Ga₅PdRh₄ (P4/mmm), (110)-oriented surface, 8.4-Å-thick slab by DFT (PBEsol) → mean distance to the nearest neighbour 2.547 Å, distance between the film's outermost nuclei 6.593 Å, shortest distance between two atoms 2.482 Å
AgCCa₂ (Cmcm) by PET-MAD-S 1.6 (machine-learned potential) → formation energy 0.2 eV per atom
C11b AlCr₂, Ca-on-Cr substitution, substitution level 1/18 by r2SCAN+rVV10 → density of states within about 0.4 eV of the Fermi level 0.730 states/eV per atom
As₄Ba₃In₂ (C2/m), (110)-oriented surface, 12.5-Å-thick slab by DFT (PBEsol) → electron affinity 3.1 eV
ordered Cs₀.₅K₁.₅CuP (Pm), neutral Cs-site vacancy, simulation box of 32 atoms by DFT-LDA (remark: doubtful) → net spin moment of the cell 0.000 μB, largest spin moment on one atom 0.000 μB
LaAu2 (Imma), (110) surface, 3.9 Å film by DFT (PBEsol) → surface energy 1.1 J/m²
HfSc₂Zn₆ (P6/mmm), (10-10)-oriented surface, 12.9-Å-thick slab by r2SCAN+SOC → surface energy 1.7 J/m²
Sr3Au2SnPb3 (Cm) by MACE-MPA-0 (machine-learned potential) (remark: doubtful: this method may have relaxed the cell to another structure than the given one) → shear modulus (Hill average) 12.40 GPa, Young's modulus (Hill average) 32.81 GPa, highest zone-centre vibration of the computed cell 129.1 cm⁻¹, energy of mixing from Sr3Au2Sn4 and Sr3Au2Pb4 in the C2/m structure -4.014 meV/atom
RuNi2Cu (P-6m2), (11-20) surface, 5.1 Å film by HSE06 hybrid DFT → density of states within about 0.2 eV of the Fermi level 0.305 states/eV per atom, spin polarisation near the Fermi level 13.22 %, largest spin moment on one atom 1.865 μB
monoclinic aluminium niobate, Ir-on-Nb substitution, 25% Ir doping by HSE06 hybrid DFT → calculated widest gap near the Fermi level 2.075 eV, calculated gap between filled and empty levels 2.075 eV, net spin moment of the cell 2 μB
Al₃AsGaN₃ (P3m1) by HSE06 hybrid DFT → calculated band gap 0.0 eV
Li₂Na₂P₂Sr (R-3m), (11-20)-oriented surface, 4.4-Å-thick slab by SevenNet-l3i5 (machine-learned potential) → surface energy 0.5 J/m²
La2Pd6P (R-3m), (0001) surface, 5.7 Å film by r2SCAN+SOC → work function 4.3 eV
B₂O₅SrZn (C2), neutral Zn self-interstitial, 27-atom supercell, referenced to the pure elements by r2SCAN meta-GGA → formation energy 2.4 eV
Ag₂GeS₃ (Imm2), (100)-oriented surface, 7.6-Å-thick slab by r2SCAN meta-GGA → ionization potential 5.8 eV
C₄MoTi₃ (I4/mmm) by r2SCAN meta-GGA → density of states within about 0.2 eV of the Fermi level 0.287 states/eV per atom